{"compound": "AcPtSb", "space_group": "F-43m", "method": "r²SCAN", "magnetization M [Bohr magnetons per atom]": 0.00}
{"compound": "Cs2Ag2SnS4", "space_group": "Pccm", "method": "r²SCAN", "magnetization M [Bohr magnetons per atom]": 0.00}
{"compound": "AgAl5S8", "space_group": "P4332", "method": "HSE", "calculated minimum vertical gap between the valence and conduction bands [eV]": 2.16}
{"compound": "CaHf2Pt2", "space_group": "I4/mmm", "system": "(001) surface", "method": "r²SCAN", "E_surf [J m-2]": 1.01}